Computed values

trigonal InSbSn in P3m1, trigonal by RPBE (remark: on (01−11)) -> C_dl (RPBE) 16.0 μF/cm², PZC (RPBE) -0.87 V
Sm2Mo3O12 in C2/c by HSE06 hybrid DFT (remark: 4f levels left out) -> computed smallest direct gap 4.81 eV
triclinic Al7O48WY24 in P1, triclinic by r2SCAN meta-GGA -> computed VBM–CBM gap 1.55 eV
Ba3SiO5 in I4/mcm by r2SCAN meta-GGA -> hole polaron level depth (ε_pol − E_VBM) 1.25 eV, self-trapped hole (STH) binding energy 0.50 eV
A15 Mo3Os in Pm-3n, (221) surface by r2SCAN+rVV10 -> vacuum work function 4.41 eV
monoclinic Br4GaIn in P2/c, monoclinic by HSE06 hybrid DFT -> computed smallest direct gap 3.64 eV
rhombohedral C2NbTa in R-3m, rhombohedral, dilute Sr impurity by r2SCAN meta-GGA -> enthalpy of solution of Sr substituting for Nb 3.09 eV, ΔH_sol(Sr on Nb site) at saturation 3.40 eV, relaxation volume of Sr on the Nb site 10.2 Å^3
orthorhombic Ca7CdO40Ti16 in Fmm2, orthorhombic by r2SCANh -> net spin moment 0.00 Bohr magnetons per atom
LaPd2Al2 in P4/nmm by r2SCAN+rVV10 -> net spin moment 0.00 Bohr magnetons per atom
orthorhombic Au8BaSn3Sr2 in Pnnm, orthorhombic by r2SCAN meta-GGA -> formation energy from the elements -0.61 eV atom⁻¹
tetragonal TlGaSe2 (thallium gallium diselenide) in I4/mcm, tetragonal by r2SCAN meta-GGA -> ρ 6.72 g/cm^3, energy above the convex hull of competing phases 11 meV/atom, cohesive energy per atom 3.17 eV atom⁻¹ [observed: density 6.72 g/cm³ (TlSe type, high-pressure form II, directly measured density)]
Gd2Sb in I4/mmm, (001) surface by r2SCAN+rVV10 -> γ_surf 1.00 J/m2
monoclinic CGa2Zr6 in P21/c, monoclinic, dilute Cd impurity by r2SCAN meta-GGA -> dilute heat of solution of Cd 0.35 eV, Cd dissolution enthalpy under solute-saturated conditions 0.74 eV, Cd solute misfit volume ΔV 5.6 Å^3
tetragonal SbSc2Y in P42/n, tetragonal by r2SCAN+rVV10 -> shear modulus 31 GPa, elastic modulus 81 GPa
cubic GeTa (110) in P213, cubic by r2SCAN meta-GGA (remark: on (110), next to Ta) -> DFT-r2SCAN reaction barrier for CH4 dissociation starting from the free molecule and clean surface 0.572 eV, E_FS(CH4 dissociation, adjacent fragments, r²SCAN) -0.07 eV, transition-state energy E_TS for dissociative adsorption of CH4 (r²SCAN) 0.57 eV
tetragonal La2PbS4 (100) in I-42d, tetragonal by r2SCAN+rVV10 -> γ_surf 0.67 J/m2
orthorhombic SSi2Th3 in Immm, orthorhombic by r2SCAN meta-GGA -> volume 26.4 A^3/atom
monoclinic Pr2ScSi4Tb2 in P21/c, monoclinic by r2SCAN meta-GGA -> ρ 5.88 g/cm^3, N(E_F) 0.697 per eV per atom
orthorhombic Lu4N5Ti in Immm, orthorhombic by r2SCAN meta-GGA -> ρ 10.94 g/cm^3, energy above the convex hull of competing phases 69 meV/atom, cohesive energy per atom 6.57 eV atom⁻¹, N(E_F) 0.20 per eV per atom
triclinic O12Sc4Ti3 in P-1, triclinic by HSE06 hybrid DFT -> computed smallest direct gap 4.53 eV
tetragonal Ga2O6Ra3 in I4/mmm, tetragonal by r2SCAN meta-GGA -> shear modulus 42 GPa, elastic modulus 109 GPa
Y4Ga2O in I4/mmm by r2SCAN meta-GGA -> bulk modulus B 78 GPa
Cu2ZnGeTe2S2 in C2 by r2SCAN meta-GGA -> volume 22.5 A^3/atom
YIn3S6 in I41/amd, no spin by r2SCAN+rVV10 -> formation energy from the elements -1.14 eV atom⁻¹